DFT-LDA predicts that Y4Ta3NbO16 (C2) (in the Sc4Ta3NbO16 lattice) has a calculated VBM–CBM gap of 3.24 eV. r2SCAN+D3(BJ) gives Ti2HfS4Se2 (Cm) a formation energy per atom of -1.58 eV/atom. rVV10 gives GeH3BCl5NSi (P21/m) a harmonic average of the effective mass of holes over crystal directions of 2.369 mₑ. r2SCAN+rVV10 gives MnC18N5H16O4 (P-1) ([001] axis strained uniaxially by +4.5%) (remark: doubtful) a harmonic average of the effective mass of holes over crystal directions of 1.434 mₑ.